Calculated properties

| compound | system | theory | remark | result |
|---|---|---|---|---|
| W on In's site with added H near the interface of amorphous Al2O3 on amorphous In3GaZn2O8 | 6.5 Å into the amorphous In3GaZn2O8 from interface 1 | hybrid DFT (HSE06) | one site in one model; the glass itself may hold the carrier; this method missed its lab check | +4/+3 CTL referenced to the VBM of amorphous In3GaZn2O8 1.95 eV |
| O interstitial near the amorphous HfO2/amorphous In3GaZn2O8 interface | 5.8 Å into the amorphous In3GaZn2O8 from interface 2, bonded to 1 O at charge +2, bonded to 1 Ga + 2 In + 1 Zn at charge -2 | DFT (r2SCAN) | one site in one model; the glass itself may hold the carrier; the defect moves or rebonds away from this site; not converged with the cell's size; the same calculation in HSE06 missed its lab check | 0/-2 CTL referenced to the VBM of amorphous In3GaZn2O8 0.69 eV |